| Compound | Symmetry | Case | Method | Remark | Result |
|---|---|---|---|---|---|
| CoNiSi2 | P4/mmm | -2.4% biaxial strain in the (100) plane | GFN1-xTB (tight binding) | - | strain-induced change in total energy -2.110 meV per atom; average in-plane stress (tensile positive) 0.678 GPa |
| TiTaW | Imma | [001] axis strained uniaxially by -3.6% | SevenNet-l3i5 (machine-learned potential) | - | strain-induced change in total energy 9.689 meV per atom; uniaxial stress (tension positive) -5.145 GPa |
| HfZrS3Se | P3m1 | (0001) in-plane biaxial strain of +3.6% | optB88-vdW | - | strain-induced change in total energy 27.58 meV per atom; average in-plane stress (tensile positive) 5.014 GPa |
| Si2GeSn | R3m | +0.8% uniaxial strain along [1-100] | r2SCAN | - | strain-induced change in total energy 0.566 meV per atom; uniaxial stress (tension positive) 0.996 GPa |
| defect chalcopyrite zinc indium telluride | - | (001) in-plane biaxial strain of +0.5% | PET-OMAD-S (machine-learned potential) | - | strain-induced change in total energy 0.223 meV per atom; average in-plane stress (tensile positive) 0.203 GPa |
| RbYOTe | Pmm2 | (001) in-plane biaxial strain of -2.25%, no out-of-plane cell relaxation | PBE | - | strain-induced change in total energy 8.347 meV per atom; average in-plane stress (tensile positive) -1.829 GPa |
| NiCo5Pd2 | P3m1 | (0001) in-plane biaxial strain of +3%, no out-of-plane cell relaxation | EAM (force field) | - | strain-induced change in total energy 25.28 meV per atom; average in-plane stress (tensile positive) 10.35 GPa |
| PbSn | R-3m | (10-10) in-plane biaxial strain of -1.5% | LDA | doubtful | strain-induced change in total energy 1.876 meV per atom |
| IrRhPt6 | P-6m2 | (0001) in-plane biaxial strain of -2.4% | SevenNet-0 (machine-learned potential) | - | strain-induced change in total energy 20.99 meV per atom; average in-plane stress (tensile positive) -9.957 GPa |
| LiFe6SnGe3 | R3m | (0001) in-plane biaxial strain of -2.4% | SevenNet-l3i5 (machine-learned potential) | - | strain-induced change in total energy 9.446 meV per atom; average in-plane stress (tensile positive) -4.927 GPa |
| Fe3Co3Pt2 | Pmmm | +2.25% uniaxial strain along [100], other dimensions held | MACE-MPA-0 (machine-learned potential) | - | strain-induced change in total energy 4.596 meV per atom; uniaxial stress (tension positive) 5.035 GPa |
| Nd2SbO2 | I4/mmm | (110) in-plane biaxial strain of +2% | PBE | doubtful: the reference from which the result counts may be unsound | strain-induced change in total energy -47.39 meV per atom |
| InGaPAs | Cm | (001) in-plane biaxial strain of -2.25%, no out-of-plane cell relaxation | PBE | - | strain-induced change in total energy 12.09 meV per atom; average in-plane stress (tensile positive) -3.538 GPa |
| WMoN2 | P3m1 | (10-10) in-plane biaxial strain of +3%, no out-of-plane cell relaxation | PBE | - | strain-induced change in total energy 42.34 meV per atom; average in-plane stress (tensile positive) 18.38 GPa |
| Al2AsSb | P-4m2 | (001) in-plane biaxial strain of +3% | SevenNet-l3i5 (machine-learned potential) | - | strain-induced change in total energy 10.44 meV per atom; average in-plane stress (tensile positive) 2.010 GPa |
| NaLiC2 | C2/c | (001) in-plane biaxial strain of -0.75% | PBE | - | strain-induced change in total energy 0.386 meV per atom; average in-plane stress (tensile positive) -0.444 GPa |
| α-trigermanium tetranitride | - | (0001) in-plane biaxial strain of -2% | PBEsol | - | strain-induced change in total energy 11.01 meV per atom; average in-plane stress (tensile positive) -7.059 GPa |
| FeCoB2 | P21/m | (010) in-plane biaxial strain of +2.4% | PBEsol | doubtful | strain-induced change in total energy 10.82 meV per atom |
| MnNiZn2Te4 | Pmm2 | +2% biaxial strain in the (001) plane, other dimensions held | PET-OMat-S (machine-learned potential) | - | strain-induced change in total energy 6.330 meV per atom; average in-plane stress (tensile positive) 1.724 GPa |
| Ta2NbMoCo8 | P3m1 | uniaxial strain ∥ [0001]: +1.6%, transverse dimensions constant | PET-OMat-S (machine-learned potential) | - | strain-induced change in total energy 3.219 meV per atom; uniaxial stress (tension positive) 4.987 GPa |
| cubic barium metatitanate | - | strained +3.38% in shear between [001] and [110] | PET-MAD-S 1.6 (machine-learned potential) | - | strain-induced change in total energy 5.789 meV per atom; shear stress component 4.280 GPa |
| Cu2O | Pn-3m | +3% biaxial strain in the (111) plane | PET-MAD-S 1.6 (machine-learned potential) | - | strain-induced change in total energy 4.155 meV per atom; average in-plane stress (tensile positive) 2.056 GPa |
| Sc4InN5 | R-3m | (0001) in-plane biaxial strain of +3% | PBEsol | doubtful | strain-induced change in total energy 28.09 meV per atom |
| NbSn2S3Se3 | P3m1 | (0001) in-plane biaxial strain of -3% | LDA | doubtful: it includes the strain energy of another functional's geometry | strain-induced change in total energy 12.21 meV per atom |
| W3Mo2C5 | Cm | (100) in-plane biaxial strain of +1.5%, no out-of-plane cell relaxation | SevenNet-0 (machine-learned potential) | - | strain-induced change in total energy 12.18 meV per atom; average in-plane stress (tensile positive) 11.90 GPa |
| 2H-gallium monoarsenide | - | (10-10) in-plane biaxial strain of -1% | MACE-MPA-0 (machine-learned potential) | - | strain-induced change in total energy 1.942 meV per atom; average in-plane stress (tensile positive) -1.333 GPa |
| FePt2Cu | Pmmm | -2% uniaxial strain along [010] | CHGNet 0.3.0 (machine-learned potential) | - | strain-induced change in total energy 0.597 meV per atom; uniaxial stress (tension positive) -0.681 GPa |
| Bi2Sb4Te9 | P-3m1 | (0001) in-plane biaxial strain of -3% | PBE+D3(BJ) | - | strain-induced change in total energy 12.50 meV per atom; average in-plane stress (tensile positive) -2.037 GPa |
| Cs2LiAsI6 | P4/mmm | +2% biaxial strain in the (001) plane | PET-MAD-S 1.6 (machine-learned potential) | - | strain-induced change in total energy 3.259 meV per atom; average in-plane stress (tensile positive) 0.691 GPa |
| Bi3SbSe3Te3 | Cm | (001) in-plane biaxial strain of +3%, no out-of-plane cell relaxation | LDA | - | strain-induced change in total energy 13.87 meV per atom; average in-plane stress (tensile positive) 2.205 GPa |
| B2 CoFe | Pm-3m | [001] axis strained uniaxially by +2.4% | SevenNet-l3i5 (machine-learned potential) | - | strain-induced change in total energy 0.113 meV per atom; uniaxial stress (tension positive) 0.006 GPa |
| HgZn3S4 | Pm | (010) in-plane biaxial strain of +1% | Stillinger-Weber (force field) | - | strain-induced change in total energy 1.453 meV per atom; average in-plane stress (tensile positive) 1.062 GPa |